Simulation summary

1. BaMnSe2 (space group P2_1/c): r2SCAN+rVV10 ΔE to next VB (same spin) 0.00 eV
2. Ba3O6Sb2 (space group P-1): DFT-r2SCAN single-crystal elastic constant C11 75.7 GPa, single-crystal elastic constant C12 24.6 GPa, single-crystal elastic constant C13 36.7 GPa, single-crystal elastic constant C22 76.2 GPa, single-crystal elastic constant C23 40.6 GPa, single-crystal elastic constant C33 54.9 GPa